Computed values

tetragonal BaZn [P4/mmm] by MS2 → average DOS within approximately ±0.4 eV of the Fermi level 0.824 states/eV per atom, total energy with respect to the CsCl structure type -1.14 meV per atom
ZrReSn2S8 [C2/m] by PBEsol → average DOS within approximately ±0.4 eV of the Fermi level 0.490 states/eV per atom
orthorhombic Ba5SSe4 [Immm] by HSE06 → calculated E_gap 2.89 eV
tetragonal Na2MgZnAs2 [P-4m2] by r2SCAN → a-axis length 4.241 angstrom, unit-cell edge length c 7.104 angstrom, ρ_calc 3.711 g/cm^3, mean nearest-neighbor separation 2.755 angstrom
PdNi2Al [P4/mmm], at 7.5 GPa by HSE06 → cell volume per atom 12.2 Å3/atom
tetragonal Cs2TeCl4Br2 [I4/mmm] by HSE06 → C13 5.73 GPa, C33 12.83 GPa, C44 5.13 GPa, Poisson's ratio νH in the Hill approximation 0.266, polycrystalline longitudinal sound velocity 2.032 km/s, aggregate shear-wave velocity VS 1.147 km/s
SrNa2SiS3Se [Cm] by HSE06 (remark: without LO-TO splitting) → highest Γ-point phonon frequency 525 cm⁻¹
cubic HgInI [F-43m] by PBEsol → cell volume per atom 37.4 Å3/atom
tetragonal ZrVSi [P4/nmm] by LDA → average DOS within approximately ±0.2 eV of the Fermi level 0.493 states/eV per atom
monoclinic CsRbLiSb [P21/m] by WC (remark: doubtful: it includes the strain energy of another functional's geometry) → E_f -0.47 eV per atom
cubic NbOsP [F-43m] by mTASK → calculated Eg (direct) 2.147 eV
hexagonal Fr6O2IBr [P-6m2] by HSE06 (remark: doubtful: it includes the strain energy of another functional's geometry) → enthalpy of mixing ΔH_mix from the P63/mmc end members Fr3OI and Fr3OBr 2.143 meV per atom
monoclinic Ni2CuZn [C2/m] by AM05 → average DOS within approximately ±0.2 eV of the Fermi level 0.725 states/eV per atom, mean magnitude of the group velocity on the Fermi surface 3.982 10⁵ m/s, largest local magnetic moment (spin contribution) 0.000 μB
rhombohedral MgZnAsI [R-3m] by LDA → hole effective mass (harmonic mean over directions) 0.221 m_0
KSrAs [F-43m] by PBEsol on HSE06 bands with spin–orbit coupling (remark: doubtful) → orientation-averaged electron mobility at room temperature 179.8 cm² V⁻¹ s⁻¹
trigonal Cd3ZnSTe3 [P3m1] by PET-OMat-S+D3(BJ) (machine-learned potential) → cell volume per atom 30.6 Å3/atom